First-principles data

clean m-HfO$_2$(001), Cl atom (bonded to Si, and to Hf of the surface) of intact adsorbed SiMe3Cl, adsorption density 0.95 nm⁻² by r²SCAN ΔSCF on r²SCAN+rVV10 geometries (remark: its lab check passed, but had no case like this; the surface is metastable, as it has a lower form; at best metastable, as a reacted form is lower; a bond of the surface opens) -> Cl 2p3/2 core-level binding energy (CLBE, from the surface's pre-adsorption vacuum level, aligned to one measured peak) 206.33 eV